| Formula | Space group | Method | V/N [Å3/atom] |
|---|---|---|---|
| HfTaSe₄ | No. 12 | PBE+D3(BJ) | 22.4 |
| Hf4N3 | Fmmm | PET-OMat-S (machine-learned potential) | 13.3 |
| AuInAsCl | No. 31 | SevenNet-l3i5 (machine-learned potential) | 23.7 |
| Li₄Al₃GaC₄ | No. 215 | DFT-LDA | 9.5 |